Calculated properties

We ran r²SCAN ΔSCF on r²SCAN+rVV10 geometries on a C atom (in a molecule with no bond to the surface; bonded to H and 2 N; C-N 1.32 to 1.36 Å) of intact adsorbed 1,2,4-triazole on OH-terminated amorphous SiO<sub>2</sub> (4.1 OH nm⁻²) (θ = 0.69 nm⁻²) (remark: not checked against measurements; one small patch, and a learned potential made the glass; the surface is metastable, as it has a lower form) and found that its core-level C 1s binding-energy shift (relative to C bonded to H and 2 N in gaseous triazole, 1.32 and 1.36 Å from its heavy neighbours) is 0.23 eV, its initial-state part of the C 1s shift (relative to C bonded to H and 2 N in gaseous triazole, 1.32 and 1.36 Å from its heavy neighbours) is 1.06 eV and its final-state (screening) part of the C 1s shift (relative to C bonded to H and 2 N in gaseous triazole, 1.32 and 1.36 Å from its heavy neighbours) is -0.83 eV.